Computed values

At the transition-state theory on r2SCAN+rVV10 level, the reaction C6H6N* + H2 → aniline + H* at a full inhibitor layer of aniline (bound by aniline + OH* → C6H6N* + H2O; 3.6 per nm²) on wurtzite-structure (B4) CoO(0001) with 5.7 bridging OH per nm², standing in for the native oxide of cobalt (1.40 nm² slab cell, gas phase at 10 Pa) (remark: this method missed its lab check on layers' densities and losses; includes a rearrangement of the surface; the reference surface relaxed to a lower form; the surface rearranged as it relaxed) shows an Arrhenius activation energy for reaction from the adsorbed state (250 °C) of 0.46 eV, a log10 of the pre-exponential factor for the reaction from the adsorbed state in s⁻¹ at 250 °C of 11.1 and a log10 of the first-order rate constant for reaction of the adsorbed species, in s⁻¹, at 250 °C of 6.7.

According to PBE0-D3(BJ)//ωB97X-D3(BJ), gaseous RhO(OH)2 (name: dihydroxooxorhodium) (remark: not checked against measurements; a ground state's spin is unsure) has an adiabatic ionisation potential (AIP) of 9.96 eV, an EA (adiabatic) of 1.94 eV and an anion vertical electron detachment energy (VEDE) of 2.17 eV.

At the HSE06 (relaxed in HSE06) level, one Cl atom replacing one O atom in amorphous In-Ga-Zn oxide (In:Ga:Zn atomic ratio 3:1:1) (Fermi level at Ec, μ referenced to ½E[Cl2] and ½E[O2]) (remark: a learned potential made the glass; not checked against measurements; the sites that gave a value needn't be typical; some sites trap no further electrons; some of its traps are shallow in r2SCAN, and may ionise in a larger cell) shows a σ(E_f) over sites, q = -1 of 0.82 eV.

According to transition-state theory on optB88-vdW//r2SCAN+rVV10, the reaction O-H* + Ru(EtCp)(NC4H4) → O-Ru(EtCp)* + pyrrole (Ru(EtCp)(NC4H4) = (ethylcyclopentadienyl)(pyrrolyl)ruthenium) on Cu2O(100) with bridging OH at an areal density of 5.6/nm², standing in for copper's native oxide (1.43 nm² slab cell, gas phase at 10 Pa) (remark: r2SCAN+rVV10 missed its lab check on sticking probabilities; a higher saddle may lie on the way) has a log10(r_net / s⁻¹) per site at 150 °C, competing reactions neglected of -3.0, a log10(r_net / s⁻¹) per site at 250 °C, competing reactions neglected of -2.7, a log10(r_net / s⁻¹) per site at 350 °C, competing reactions neglected of -2.4 and a log10(r_net / s⁻¹) per site at 450 °C, competing reactions neglected of -2.3.

At the r²SCAN level, N on O's site in amorphous InGaZnO4 (cooled at 270 K/ps) (remark: a learned potential made the glass; not checked against measurements, and a related check on crystals missed; a single hole may be bound too weakly) shows a standard deviation over sites of the effective correlation energy U of 0.49 eV.

According to HSE06 on r2SCAN geometries, an In atom (bonded to 6 O; 3.62 Å from the defect) at an O vacancy holding one H (charge -1; as H on metal; the missing O was bonded to 2 In and 2 Zn; nearest metals Zn at 1.5 Å, In at 2.1 Å, In at 2.2 Å, Zn at 2.4 Å and In at 3.4 Å) in amorphous In-Ga-Zn oxide (In:Ga:Zn = 2:1:1) (remark: such values missed their lab check, which had only other elements; a learned potential made the glass; it may ionize in a larger cell; metals trap two of the electrons, and in HSE06 such forms are almost never as stable as charge +1) has a ¹¹⁵In quadrupole coupling C_Q (eQV_zz/h) of 220 MHz.

At the ωB97M-V//ωB97X-D3(BJ) level, the gas-phase dissociative electron attachment e⁻ + SiMe2(iBu) → SiMe(iBu) + CH3⁻ (remark: not checked against measurements) shows a thermochemical threshold at 0 K of 2.51 eV.

According to rev-vdW-DF2//r2SCAN+rVV10, the reaction Al* + TaCl5(g) → [1 Ta in Al's place, with 2 Cl adsorbed]* + AlCl3(g) at a top Al atom (originally bonded to 3 O) on bare amorphous Al2O3 surface (cell area 1.11 nm²) (remark: not checked against measurements; one patch of a glass that a learned potential made) has an energy change of the conversion reaction of -1.54 eV.

At the HSE06+rVV10 on r2SCAN+rVV10 geometries level, one Ag atom on free-standing monolayer 1H-MoS2 with a 21.8° tilt boundary of pentagons and heptagons, with Mo-Mo bonds (remark: the same calculation in r2SCAN+rVV10 missed its lab check) shows an E_bind at the most favourable binding site, free-atom reference, positive when bound of 2.53 eV, a transition-state energy relative to the isolated atom, for passage through the sheet of 0.21 eV, a ΔE_min (ref. adatom on pristine sheet) of -1.81 eV and a ΔETS for passing through the sheet (ref. adatom on pristine sheet) of 0.93 eV.

At the CCSD(T)//ωB97X-D3(BJ) level, the reaction CF2Cl2(g) + e⁻ → CF2Cl⁺(g) + Cl(g) + 2e⁻ shows a thermochemical threshold at 0 K of 11.95 eV.

At the r2SCAN+rVV10 level, AlMe2Cl adsorbed on bare bixbyite In2O3(111) (coverage 0.56 per nm², intact) shows a Bader charge on the adsorbate (net, positive for electron loss) of 0.10 e and an adsorbate-induced shift of the vacuum level of 0.24 eV.

At the PBE0-D3(BJ)//ωB97X-D3(BJ) level, the gas-phase dissociative ionization e⁻ + YEtCl2 → YCl2⁺ + C2H5 + 2 e⁻ (remark: not checked against measurements) shows a thermochemical threshold at 0 K of 9.28 eV.

According to rev-vdW-DF2, the reaction Ru(tmm)(CO)3* → Ru(CO)3* + tmm* on Ru(0001) precovered with 3.8 NH per nm² (1.59 nm² cell, tmm: trimethylenemethane) (remark: the barrier may be too high, as the path starts above the reactants' lowest state; DFT didn't follow the whole path) has a TS Ru···C distance (bond cleavage) of 2.19 angstrom, a magnitude of the imaginary vibrational wavenumber at the saddle point, slab kept rigid of 127 cm-1, a q_Bader(ads) at the TS of -1.21 e and a zero-point energy correction to the forward activation energy of -0.04 eV.

According to GGA-PBEsol, Al0.67Sc0.33N (wurtzite), La content 16.7% of cation sites ((0001) film, in-plane biaxial strain +2%, a single quasi-random Al24Sc16La8N48 configuration, best (lowest) unconstrained path found for reversing P in 48 f.u.) (remark: not checked against measurements) has an activation barrier for ferroelectric switching of 24.9 meV per formula unit.

At the LAK on r2SCAN geometries level, an O atom (bonded to 3 Ga at 1.85 to 1.97 Å) in amorphous 1:3:2 indium-gallium-zinc oxide (defect-free, melt-quenched sample 3) (remark: such values missed their lab check; a learned potential made the glass) shows a ¹⁷O QCC (C_Q) of 5.30 MHz.

At the HSE06 on r2SCAN+rVV10 geometries level, a 180° domain wall on (21-30) in wurtzite-type ZnO containing a Zn vacancy (IDB* structure, kink-kink separation 2.5 cells, kink-mediated wall motion using the existing kinks, defect charge state q = -2, areal density 1/(89 Å²) on the wall) (remark: not checked against measurements; uncorrected for its images' field, which can attract the wall) shows a domain-wall binding energy of the defect (positive = bound) of 0.328 eV and an unsigned energy difference of the defect between the two domains of 0.001 eV.

According to PBE0-D3(BJ)//ωB97X-D3(BJ), the gas-phase dissociation Bi(OMe) → Bi + OCH3 (remark: not checked against measurements) has an energy required to break the bond at T = 0 K of 2.09 eV.

At the r²SCAN level, vacancy-assisted diffusion of substitutional Ti on W sites in W (Im-3m, no. 229) (path: the lowest for long-range travel) (remark: a rival form or path lies close; the same calculation in PBEsol missed its lab check) shows a minimum eigenvalue of ΔPij = Pij(saddle) − ⟨Pij(ground state)⟩, averaged over orientations, P being the elastic dipole tensor (positive for expansion) of -3.9 eV, a middle principal value of the elastic dipole difference between the transition state and the orientational average of the ground state, positive for expansion of 5.1 eV and a highest principal value of the activation elastic dipole tensor (saddle point minus orientation-averaged ground state, positive for expansion) of 5.8 eV.

At the r2SCAN+rVV10 level, the reaction MoO2Cl2 → MoO2Cl* + Cl* at a full inhibitor layer of 3-hexyne (bound by hexyne → C6H9* + ½ H2; 3.3 per nm²) on clean Mo(110) (supercell area of 1.54 nm²) (remark: not checked against measurements; the top may be a constrained point on the way into the layer) shows a transition-state energy relative to the separated reactants of -0.31 eV.

At the PBEsol on r2SCAN+rVV10 geometries level, a substrate-free Hf0.5Zr0.5O2 film with a thickness of 8 cation layers, cut parallel to the (101) plane of the polar Pca21 crystal ([001] polar axis, alternating Hf/Zr cation planes, F⁻ adsorption on the positive face and F-for-O substitution on the negative face, 3 of each per 74 Å² (1×2) cell) (remark: not checked against measurements; includes the effect of the field from its faces' net charge) shows an excess energy normalised to surface area, averaged over both sides, taking the crystal and free HF and H2O at 0 K as zero of 0.804 J m-2, an excess energy over the bulk monoclinic (P21/c) polymorph and free HF and H2O molecules at 0 K of 286.1 meV per cation and an energy change relative to the clean slab per surface charge pair added, with HF uptake and H2O release (negative if favourable) of -3.148 eV.

At the ωB97M-V/SMD//B3LYP-D4 with 12 explicit outer waters level, the aqueous complexation equilibrium Cu(H2O)4⁺ + C2H7NO = Cu(C2H7NO)(H2O)⁺ + 3 H2O (ligand, in any protonation state: ethanolamine) (remark: this method missed its lab check; the method's mean absolute error on like measurements is 1.8 log units) shows a base-10 logarithm of the binding constant K at 25 °C of 3.4 and a standard Gibbs free energy of reaction at 25 °C of -19.2 kJ mol⁻¹.

According to B2GP-PLYP-D3(BJ)//ωB97X-D3(BJ), the gas-phase dissociative electron attachment e⁻ + Ir(acac)3 → Ir(acac)2 + acac⁻ (acac: acetylacetonato) (remark: not checked against measurements) has a thermochemical threshold at 0 K of 0.66 eV.

According to ωB97M(2)//PBE0-D3(BJ), the gas-phase reaction Co(C2Me2)(CO)2(NO) → Co(C2Me2)(CO)(NO) + CO (C2Me2: 2-butyne) (remark: this method missed its lab check; the functionals disagree widely) has a bond dissociation enthalpy (BDE) at 298 K of 120.3 kJ mol⁻¹.

According to GGA-PBEsol, Pr-doped monoclinic ZrO2 (P21/c) with Pr on 6.25% of cation sites and charge-compensating vacancies on 1.56% of O sites (cell and ions relaxed to zero stress, single Zr30Pr2O63 SQS cell) has an εr^S (static, mean) of 21.1, a lowest principal static dielectric constant at constant strain of 17.4, a second-largest principal static permittivity at constant strain of 22.1 and a largest principal static relative permittivity ε^S of 23.8.

According to rev-vdW-DF2//r2SCAN+rVV10, the reaction SiH3(g) + Cl* → SiH3Cl(g) (abstraction by a radical) at a surface Ge atom on chlorine-covered germanium (111) surface (surface supercell of 1.25 nm²) (remark: not checked against measurements; its electronic state is in doubt) has a reaction energy excluding product desorption (separated reactants to adsorbed products) of -1.46 eV and a product desorption energy of 0.33 eV.

At the RPBE ΔSCF on r2SCAN+rVV10 geometries level, an O atom (bonded to C, and to Ti of the surface) of intact adsorbed EtCOOH on bare TiN(100) (coverage 0.86 per nm²) (remark: its lab check passed, but had no case like this; at best metastable, as a reacted form is lower) shows an O 1s binding energy (referenced to the Fermi level, calibrated to one measured line) of 532.54 eV.

According to r²SCAN, a Na dopant on an Al site in CuAu-ordered GaAlAs2 (P-4m2, no. 115) (alloy with an ordered atomic arrangement) has a nearest-neighbour Na–As distance, charge state -1 of 2.64 angstrom and a displacement of Na from the lattice site in charge state -1 of 0.23 angstrom.

According to HSE06-D3(BJ)//r2SCAN+rVV10, the reaction Si2H6(g) + Cl* → SiH3* + SiH3Cl(g) (exchange with a surface group; the two bonds swap partners) at a surface Si atom that is rebonded to a step on Cl-covered Si(001)-2×1 with rebonded SB steps (surface supercell of 4.73 nm²) (remark: not checked against measurements) has a reactant adsorption energy (negative if bound) of -0.40 eV.

At the HSE06 on r2SCAN geometries level, an In atom (bonded to 5 O; 3.91 Å from the defect) (the higher in coupling of 2 such) at an O vacancy (charge 0; the missing O was bonded to 2 In and 3 Zn; nearest metals Zn at 2.0 Å, In at 2.0 Å, Zn at 2.1 Å, In at 2.2 Å and Zn at 2.5 Å) in amorphous In-Zn-O with In:Zn = 1:2 (remark: such values missed their lab check, which had only other elements; a learned potential made the glass; it may ionize in a larger cell) shows a ¹¹⁵In quadrupole coupling C_Q (eQV_zz/h) of 182 MHz.

According to B2GP-PLYP-D3(BJ)//ωB97X-D3(BJ), the vapor-phase elimination of atomic O from ScOBr to give ScBr (remark: not checked against measurements; a ground state's spin is unsure) has an energy required to break the bond at T = 0 K of 7.25 eV.

According to transition-state theory on r2SCAN+rVV10, the reaction Hf(NMe2)4 → HfC8H24N4(H)* (in which the surface's O-H bond parts, with what it took from the surface in brackets; Hf(NMe2)4 = tetrakis(dimethylamido)hafnium) at a full inhibitor layer of methanethiol (bound by MeSH + OH* → CH3S* + H2O; 3.3 per nm²) on amorphous HfO2 with 6.7 OH per nm² (1.19 nm² cell, gas at 10 Pa) (remark: not checked against measurements; from a constrained structure, not a true saddle; one patch of a glass that a learned potential made; the product can fall back, so it assumes a further step that takes 1 s; with estimated vibrations) has a log10(r_net / s⁻¹) per site at 150 °C, competing reactions neglected of -1.9, a log10(r_net / s⁻¹) per site at 250 °C, competing reactions neglected of -5.5 and a log10(r_net / s⁻¹) per site at 350 °C, competing reactions neglected of -8.0.

At the r2SCAN+rVV10//rev-vdW-DF2 level, Al–Br bond cleavage (Al(N(CH3)2)2Br* → Al(N(CH3)2)2* + Br*) on the Al/Sc termination of Al3Sc(111) (remark: this method puts whole depositions too far uphill) shows a ΔE_rxn (species adsorbed separately) of -0.01 eV.